Computed values

| compound | symmetry | case | method | remark | result |
|---|---|---|---|---|---|
| Se on Ge's site in free-standing monolayer GeSe (puckered) | - | - | rev-vdW-DF2 | a carrier spreads over the cell; the same atoms are lower as another defect; such values missed their lab check | (0/-1) defect level above the top of the valence band 0.37 eV; (0/-1) defect level below the bottom of the conduction band 0.82 eV; Fermi-level position of the 0/-1 charge-state transition, with the vacuum level as zero -4.34 eV |
| nonpolar o-phase (Pbcn) Hf0.5Zr0.5O2 (100) film with 6 layers of metal ions and vacuum on both sides | - | indexed on a 4.9 × 5.7 × 5.2 Å cell, Hf and Zr in alternate planes, with 1 H2O taken up on each face per 30 Å² cell | r²SCAN on r²SCAN+rVV10 geometries | not checked against measurements | energy above the monoclinic bulk (space group P21/c), with H2O referenced to the free molecule at 0 K 392.6 meV per cation; ΔE_bulk of the parent phase relative to the m-phase (P21/c) 107.4 meV per cation |
| a-InGaO (In:Ga = 3:1) | - | O atom (bonded to 4 In at 2.18 to 2.31 Å) (the lower in coupling of 2 such), defect-free, quenched sample 2 | HSE06 on r²SCAN geometries | such values missed their lab check; a learned potential made the glass | ¹⁷O quadrupolar coupling constant C_Q -2.74 MHz |
| bare TiN(100) | - | reaction [C2H5O]* + Ru(EtCp)2 → EtCp* + [C2H5O]Ru(EtCp) (Ru(EtCp)2 = bis(ethylcyclopentadienyl)ruthenium) at a full inhibitor layer of ethanol (bound by EtOH → C2H5O* + ½ H2; 6.7 per nm²), 1.78 nm² cell, gas at 10 Pa | transition-state theory on rev-vdW-DF2//r²SCAN+rVV10 | not checked against measurements; from a constrained structure, not a true saddle; the final products' energy is unknown; with estimated vibrations | log10 of the net rate per site in s⁻¹ at 150 °C, ignoring competing reactions -100.1; log10 of the net rate per site in s⁻¹ at 250 °C, ignoring competing reactions -81.2; log10 of the net rate per site in s⁻¹ at 350 °C, ignoring competing reactions -68.3 |
| In-Ga-Zn oxide (amorphous, 3:2:1 metal atomic ratio) | - | In atom (bonded to 4 O and 1 H; to 5 O without the defect; 1.89 Å from the defect) at interstitial H (charge -1; as H on metal; nearest metals Zn at 1.8 Å, In at 1.9 Å, Ga at 2.9 Å, Zn at 3.1 Å and In at 3.1 Å) | DFT-r2SCAN | not checked against measurements; a learned potential made the glass; usually not the lowest form at this charge; without the cell's charged background, about 0.2 eV higher per unit of positive charge; with the core hole its sign may differ | In 1s BE shift (initial state only) vs. mean In BE of the defect-free film 0.26 eV; defect-induced initial-state shift in the In 1s binding energy of the same atom -0.08 eV |
| alpha-GaN | - | P_N-H_i associate, charge 0, spin 1/2, about Cs symmetry, nucleus: Ga with 3 N at 1.93 Å and 1 P at 2.22 Å, 2.51 Å from the atom with the most spin, mean of 2 alike | PBEsol on HSE06 geometries | this charge is never the stable one; the isotropic part lacks core polarization | A_iso(⁶⁹Ga) 104 MHz; ⁶⁹Ga anisotropic hyperfine parameter b (A∥ = a + 2b) 7.01 MHz |
| substitutional Ru at the Co site 0.1 Å below the Co/Si-terminated CoSi(100) surface | - | - | RPBE on rescaled rev-vdW-DF2 geometries | the same calculation in rev-vdW-DF2 missed its lab check on pure metals | segregation energy relative to the equivalent site 4.3 Å below the surface (negative if this site is favored) -0.31 eV |
| In-Ga-Zn oxide (amorphous, 1:2:1 metal atomic ratio) | - | O atom (neighbours Ga at 1.87 Å (which has 4 O), Ga at 1.91 Å (5 O), Ga at 1.92 Å (5 O); 2.34 Å from the defect) at interstitial H (charge 0; as H on metal; nearest metals Zn at 1.7 Å, Zn at 2.6 Å, Ga at 2.9 Å, Ga at 3.2 Å and Zn at 3.3 Å) | HSE06 on r²SCAN geometries | a learned potential made the glass; the structure isn't a minimum in HSE06; this form is never the stable one in HSE06 | ¹⁷O isotropic hyperfine coupling constant -24.6 MHz; principal ¹⁷O HFCC (smallest in magnitude) -16.3 MHz; principal ¹⁷O hyperfine coupling constant of intermediate magnitude -16.4 MHz; largest-magnitude principal component of the oxygen-17 hyperfine interaction -41.0 MHz |
| O vacancy near the interface of HfO2 on SiO2 on Si(001) | - | 1.1 Å into the amorphous SiO2 from interface 1, the upper (001) face of Si against SiO2, total charge 0, reaction: Si-Si + HF → Si-F + H-Si | DFT-r2SCAN | one path at one site in one model; may include a change elsewhere in the stack; only H's modes are counted, with one too many at the saddle; not checked against measurements | ZPE(TS) − ZPE(initial state), H isotope -0.113 eV; zero-point energy contribution to the forward reaction barrier for deuterium -0.080 eV; change in reverse barrier height due to zero-point energy, H case -0.043 eV; zero-point energy correction to the reverse barrier for deuterium -0.031 eV; ΔZPE of reaction for H -0.070 eV; ZPE correction to the reaction energy (D) -0.049 eV |
| CoSi2 | Fm-3m | freestanding (111) thin film (t = 3.07 nm), 30 atomic layers, both faces Si-terminated and cut 0.77 Å above the next Co layer, with 8.2 N atoms/nm² adsorbed in an ordered layer on the top face, 300 K, current along [10-1], by projection on atomic spheres | DFT-r2SCAN | the adsorbed layer is unstable against desorbing as molecules | proportion of conductance from surface states in the ballistic limit (weight within 5 Å of the surface exceeding 75%) 4 % |
| W(110) surface covered by half a monolayer of oxygen on triply coordinated sites in a (2×1) pattern | - | reaction BuSH → SBu* + H* (by S-H scission, with the H going to the surface's O; BuSH = butanethiol), 1.13 nm² cell, gas at 10 Pa | transition-state theory on optB88-vdW//r²SCAN+rVV10 | r2SCAN+rVV10 missed its lab check on sticking probabilities; the product can fall back, so it assumes a further step that takes 1 s; with estimated vibrations | log10 of the net rate per site in s⁻¹ at 150 °C, ignoring competing reactions 1.3; log10 of the net rate per site in s⁻¹ at 250 °C, ignoring competing reactions -0.6; log10 of the net rate per site in s⁻¹ at 350 °C, ignoring competing reactions -2.7; log10 of the net rate per site in s⁻¹ at 450 °C, ignoring competing reactions -4.2 |
| [Ta(NCS)(OH)4(H2O)] dissolved in water | - | distorted octahedral, singlet, ligand bound by 1 N; ligand, in any protonation state: thiocyanate | ωB97M-V/SMD//B3LYP-D4 with no outer waters | - | IAO net charge q(Ta) 1.96 e; IAO fragment charge of the NCS ligand -0.65 e; IAO charge per coordinated OH group (avg.) -0.37 e; net charge of the inner-sphere water molecule in the intrinsic atomic orbital basis 0.19 e; most positive H atomic charge (IAO) 0.443 e |
| interstitial H at the (131) twin boundary in C54 TiSi2 | - | 2.74 solute atoms per nm², with a the shortest axis and c the longest | r²SCAN + Landauer transport | this method missed its lab check on pure metals' clean boundaries; may not be converged | increase in resistance-area product over the clean boundary 0.060 fΩ m²; specific resistance 2.00 fΩ m²; R̄ 55.5 %; specific Landauer conductance (per unit area) 0.2777 ×10¹⁵ S/m² |
| clean m-ZrO2(-111) | - | etch step *Zr + *OH + HF(g) → *Zr-F + H2O(g) (HF turning OH into H2O; once the site has reacted with 1 HF), 1.33 nm² cell | rev-vdW-DF2//r²SCAN+rVV10 | not checked against measurements; other bonds change too | adsorption energy before reaction (negative if bound) -0.71 eV |
| zincblende InAs | - | P_In, charge +2 | DFT-r2SCAN | - | P displacement from the ideal lattice site 0.00 Å |
| h-BN | P63/mmc | P_N | G0W0@r²SCAN + r²SCAN+rVV10 relaxation energies | may be too deep; the host's gap may be too narrow; not converged with the cell's size; not checked against measurements | (0/-1) defect level above the top of the valence band 5.43 eV |
| aqueous equilibrium [GeCl4] + Cl⁻ + H2O ⇌ [GeCl5(H2O)]⁻ | - | - | ωB97M-V/C-PCM//B3LYP-D4 with no outer waters | the same calculation in ωB97M-V/SMD missed its lab check | log K for binding at 25 °C -1.0 |
| Σ43 (335)[1-10] symmetric tilt grain boundary in CsCl-type NiAl | - | - | DFT-r2SCAN | not checked against measurements; a lower structure may exist; may depend on the cell's size | grain boundary formation energy 0.973 J m⁻²; interfacial excess volume per unit area 0.25 Å |
| amorphous form of Ga2O3 | - | O atom (neighbours Ga at 1.88 Å (which has 3 O), Ga at 1.90 Å (4 O), Ga at 1.92 Å (5 O); 2.95 Å from the defect) at an O vacancy (charge +1; the missing O was bonded to 4 Ga; nearest metals Ga at 1.8 Å, Ga at 2.2 Å, Ga at 2.2 Å, Ga at 2.3 Å and Ga at 3.4 Å) | HSE06 on r²SCAN geometries | not checked against measurements; a learned potential made the glass; this form is never the stable one in HSE06 | ¹⁷O isotropic hyperfine coupling constant -40.4 MHz; principal ¹⁷O HFCC (smallest in magnitude) -31.2 MHz; principal ¹⁷O hyperfine coupling constant of intermediate magnitude -31.6 MHz; largest-magnitude principal component of the oxygen-17 hyperfine interaction -58.5 MHz |
| single gas-phase pair of neutral Sn and Xe atoms | - | lowest electronic state found, classical scattering by the repulsive part of the potential, by centre-of-mass energy | scalar-relativistic ωB97M-V | not checked against measurements | transport cross section at 100 eV 6.07 Å²; transport cross section at 300 eV 3.79 Å²; transport cross section at 1000 eV 2.14 Å²; transport cross section at 3000 eV 1.14 Å² |
| In-Ga-Zn oxide (amorphous, 1:3:2 metal atomic ratio) | - | O atom (bonded to 1 In and 3 Zn; 2.82 Å from the defect) at interstitial H (charge -1; as a hydroxyl; nearest metals Ga at 2.4 Å, Zn at 2.6 Å, In at 2.9 Å, Zn at 3.0 Å and Zn at 3.0 Å) | DFT-r2SCAN | not checked against measurements; a learned potential made the glass; metals trap two of the electrons, and in HSE06 such forms are almost never as stable as charge +1; includes a lasting rearrangement of the glass; without the cell's charged background, about 0.2 eV higher per unit of positive charge; with the core hole its sign may differ | O 1s BE shift (initial state only) vs. mean O BE of the defect-free film -0.32 eV; defect-induced initial-state shift in the O 1s binding energy of the same atom -0.36 eV |
| In-Ga-Zn oxide (amorphous, 2:1:2 metal atomic ratio) | - | O atom (bonded to 2 Ga and 2 Zn; to 1 Ga and 2 Zn without the defect; 3.93 Å from the defect) at interstitial H (charge +1; as a hydroxyl; nearest metals Ga at 2.3 Å, Ga at 2.3 Å, Zn at 2.7 Å, In at 2.8 Å and Zn at 3.0 Å) | DFT-r2SCAN | such values missed their lab check; a learned potential made the glass | ¹⁷O quadrupolar coupling constant C_Q 3.71 MHz; electric field gradient asymmetry parameter 0.75 |
| SnNb2C MAX phase | - | - | RPBE | not checked against measurements | ρλ along the a axis at constant λ 9.59 ×10⁻¹⁶ Ω m²; ρλ along the c axis at constant λ 18.1 ×10⁻¹⁶ Ω m²; directionally averaged resistivity–mean free path product, constant-λ approximation 11.4 ×10⁻¹⁶ Ω m² |
| CaF2 | Fm-3m | W_i | DFT-HSE06 | a lower state may be missing; this method missed its lab check on levels | FWHM at 300 K of the luminescence from hole capture by a centre of charge +2 0.70 eV |
| gas-phase dissociation AlMe3(NHMe2) → AlMe2(NHMe2) + CH3 | - | - | CCSD(T)//ωB97X-D3(BJ) | not checked against measurements | ΔE_diss(0 K) 3.67 eV |
| PtF3 adspecies on the Si-terminated (011) surface of PtSi (cell axes b < a < c) | - | - | detailed balance with unit sticking on optB88-vdW//rev-vdW-DF2 | the same calculation in rev-vdW-DF2 missed its lab check on binding energies; some starts fell apart, so it may be short-lived | log10 of the desorption rate constant in s⁻¹ at 200 °C -38.1; log10 of the desorption rate constant in s⁻¹ at 300 °C -28.4; log10 of the desorption rate constant in s⁻¹ at 400 °C -21.6 |
| Si0.5Ge0.5(100) (2×1) reconstruction with one Cl on each atom of the dimers | - | etch step Cl2(g) → 2 Cl (together on the site's own Si), with the surface's Ge-Si (the named bond) and Si-Cl parted (the first reaction of Cl2 near the Si-Ge back bond of (*Ge)(*Si)SiCl2; once the site has reacted with 1 Cl2), 1.22 nm² cell | r²SCAN+rVV10 | includes the strain of a crowded layer; one random arrangement of the alloy | ZPVE correction to the activation barrier from the adsorbed state -0.01 eV; change in zero-point energy from the separated reactants to the transition state 0.00 eV; zero-point correction to the adsorption energy before reaction 0.01 eV; zero-point energy correction to the reaction energy, from separated reactants to product 0.04 eV |
| amorphous InGaZnO4 with a low mass density of 4.75 g cm⁻³ | - | O atom (bonded to 1 In, 1 Ga and 1 Zn; 2.74 Å from the defect) at interstitial H (charge +1; as a hydroxyl; nearest metals In at 2.5 Å, In at 2.6 Å, In at 2.7 Å, Zn at 2.9 Å and Ga at 3.2 Å) | DFT-r2SCAN | such values missed their lab check; a learned potential made the glass | ¹⁷O quadrupolar coupling constant C_Q 5.47 MHz; electric field gradient asymmetry parameter 0.54 |
| V_O defect in amorphous Ga-Zn oxide, Ga/Zn = 1/2 | - | 156-atom sample no. 5 | HSE06 (relaxed in HSE06) | a learned potential made the glass; not checked against measurements; the RPA puts such levels lower in energy | depth of the thermodynamic transition level ε(+2/0) below the CBM, using the most stable site for each charge 0.19 eV |
| fluorinated anatase TiO2(101), with 5.2 terminal F and 5.2 bridging F per nm² | - | band of the Ti-F stretch of F bonded to Ti (one mode per cell), 1.2 nm² cell | rev-vdW-DF2 | such values missed their lab check in r2SCAN+rVV10 | vibrational frequency in the harmonic approximation 759 1/cm |
| the aqueous equilibrium [RuO3(OH)(H2O)]⁻ ⇌ [RuO3(OH)2]²⁻ + H⁺ | - | - | PBE0-D3(BJ)/SMD//B3LYP-D4 with 12 explicit outer waters | the same calculation in ωB97M-V/SMD missed its lab check; the method's mean absolute error on like measurements is 2.2 log units | −log Ka at 25 °C 6.8 |
| wurtzite Al0.67Sc0.33N with Ga on 16.7% of the cation sites | - | (0001) film at -1% biaxial strain, one quasi-random Al24Sc16Ga8N48 cell | r²SCAN+rVV10 | this method missed its lab check | kt2 (electromechanical coupling) 12.8 % |